Simulation summary

r2SCAN predicts that K2PbIn2O6 in C2/m has an electron density-of-states effective mass of 0.41 m0, an effective density of states at the conduction band edge at 300 K of 6.5e+18 cm^-3, a gap to the next-higher conduction band of 3.37 eV, a hole effective mass of 4.1 m0, a valence-band density-of-states effective mass of 9.8 m0 and an effective density of states in the valence band at 300 K of 7.7e+20 cm^-3. r2SCAN gives BiPd3P in Pnma a closest Pd–P contact distance of 2.36 Å and a closest Pd–Bi contact distance of 2.86 Å. r2SCAN predicts that VRh5 in Cmmm has an average net Bader charge per V atom of 1.31 e and an average net Bader charge per Rh atom of -0.26 e. r2SCAN predicts that InPtRhZr in I-4m2 has an average net Bader charge per Zr atom of 1.72 e, an average net Bader charge per Rh atom of -0.84 e, an average net Bader charge per Pt atom of -1.32 e and an average net Bader charge per In atom of 0.44 e. r2SCAN+U predicts that MoP2O7 in P2_1 has a ΔHf of -2.35 eV atom⁻¹. r2SCAN+rVV10 predicts that Cu2WS4 in P-42m has an average net Bader charge per Cu atom of 0.52 e, an average net Bader charge per W atom of 1.67 e and an average net Bader charge per S atom of -0.68 e. r2SCAN predicts that Zn9Ag2Ca3 in Immm has a theoretical Eg of 0.00 eV. r2SCAN predicts that MoPd2Ge3 in Pmc21 has a molybdenum 4d occupation number per atom of 5.5, a centre of gravity of the occupied Mo 4d states with respect to the Fermi energy of -2.64 eV, a palladium 4d occupation number per atom of 9.2, a centre of gravity of the occupied Pd 4d states with respect to the Fermi energy of -3.86 eV, a germanium 4s occupation number per atom of 1.4 and a centre of gravity of the occupied Ge 4s states with respect to the Fermi energy of -9.11 eV. r2SCAN+rVV10 predicts that Th3Bi2N2 in C2/m has a Fermi-level DOS including spin-orbit effects of 0.06 per eV per atom. r2SCAN+U predicts that Ba2CeYO5 in Cmc21 has a barium 5p occupation number per atom of 5.8, an occupied Ba 5p band centre relative to the VBM of -13.29 eV, a cerium 5d occupation number per atom of 1.4, an occupied Ce 5d band centre relative to the VBM of -4.48 eV, a cerium 4f occupation number per atom of 1.1 and an occupied Ce 4f band centre relative to the VBM of -0.66 eV. r2SCAN predicts that MnMgS2 in R3m has a ΔHf of -1.37 eV atom⁻¹. r2SCAN+rVV10 gives CdHgTeSe in R3m a B/G of 3.57, a longitudinal speed of sound of 3.09 km s⁻¹, a transverse speed of sound of 1.40 km s⁻¹, an average acoustic velocity of 1.57 km s⁻¹, a ΘD of 148 K and a minimum lattice thermal conductivity κ_min of 0.33 W m⁻¹ K⁻¹. r2SCAN predicts that In3PtPd2La3 in P-62m has an average net Bader charge per La atom of 1.44 e, an average net Bader charge per Pd atom of -1.31 e, an average net Bader charge per Pt atom of -1.52 e and an average net Bader charge per In atom of -0.06 e. r2SCAN+rVV10 gives C6H10Cu2N20 in P2_1/c an E(VB) − E(VB−1) in the spin channel of the valence-band maximum of 0.13 eV. r2SCAN with spin–orbit coupling predicts that ZrCaO3 in I4/mcm has a r2SCAN+SOC band gap of 4.26 eV. r2SCAN predicts that SrLaPt2Ga2 in P-3m1 has a ΔHf of -1.00 eV atom⁻¹. HSE06 predicts that TlCrWO6 in P312 has a largest absolute integrated magnetization in any Cr atomic sphere of 2.43 μB. r2SCAN+U predicts that Ni3VP4O16 in Pm has a ΔHf of -2.04 eV atom⁻¹. r2SCAN+rVV10 gives Cr2PSe6 in P-31m a maximum spin moment within an atomic sphere of 2.69 μB. r2SCAN predicts that Ni6IrZn3 in P21/m has a theoretical Eg of 0.00 eV. r2SCAN predicts that Zr2O in P312 has an absorption cross section per unit volume of a small sphere in water from 400 to 700 nm of 15 μm²/μm³ and an absorption cross section per unit volume of a small sphere in water from 700 to 1350 nm of 4.2 μm²/μm³. r2SCAN predicts that C7H13IO5 in C2 has a r²SCAN bandgap excluding SOC of 4.05 eV. r2SCAN predicts that Re3N in P-6m2 has a mean Bader basin volume V_Bader of Re of 13.5 Å³ and a mean Bader basin volume V_Bader of N of 8.2 Å³. r2SCAN gives Bi2Sn9Ba3 in Immm an unscreened intraband plasma energy of 3.71 eV, a lowest principal unscreened plasma frequency of 2.21 eV, a first (lowest) plasmon energy of 11.27 eV, a plasmonic quality factor −ε1/ε2 at 633 nm of 0.20, a total solar absorptance of an opaque surface of 35 % and a visible light transmittance of a 10 nm film of 16 %. HSE06 gives Ce2Hf2O7 in Fd-3m a largest absolute integrated magnetization in any Ce atomic sphere of 0.93 μB. r2SCAN+rVV10 predicts that Au3Sn2Bi2 in C2/m has a mean Bader basin volume V_Bader of Au of 24.6 Å³, a mean Bader basin volume V_Bader of Sn of 23.1 Å³ and a mean Bader basin volume V_Bader of Bi of 29.2 Å³. r2SCAN predicts that Ir2MnTi in P4/mmm has a mean Bader basin volume V_Bader of Ti of 8.6 Å³, a mean Bader basin volume V_Bader of Mn of 9.9 Å³ and a mean Bader basin volume V_Bader of Ir of 19.3 Å³. r2SCAN gives AgAu2Sn8 in C2/m a tin 5p occupation number per atom of 2.4 and a centre of gravity of the occupied Sn 5p states with respect to the Fermi energy of -3.41 eV. r2SCAN gives YSc3Pd2 in Pmc21 a N_4d(EF) of Y in states/(eV·Y atom) of 1.20, a N_3d(EF) of Sc in states/(eV·Sc atom) of 1.15 and a N_4d(EF) of Pd in states/(eV·Pd atom) of 0.12. r2SCAN gives ZnNpF6·3H2O in C2/c a closest O–H contact distance of 0.97 Å, a closest H–F contact distance of 1.68 Å, a closest Zn–F contact distance of 2.00 Å and a closest Np–F contact distance of 2.23 Å. r2SCAN gives Rh4Cu3SrO12 in Im-3 an average spin moment per Cu atom including induced moments of 0.52 μB and an average spin moment per Rh atom including induced moments of 0.71 μB. r2SCAN+rVV10 predicts that RbLi2Br2Cl in Cmcm has an EFG Vzz (Rb) of 2.27 ×10²¹ V/m², a (Vxx − Vyy)/Vzz at the Rb site of 0.45, a magnitude of the Rb quadrupole coupling constant of 7.32 MHz, a max. NQR freq. (Rb) of 3.78 MHz, an EFG Vzz (Li) of 0.057 ×10²¹ V/m² and a (Vxx − Vyy)/Vzz at the Li site of 0.59.